{"formula": "Mn₃Rb₂O₄(123) surface", "sg": "Ibam", "xc": "r²SCAN", "surface energy γ [J/m^2]": 0.51}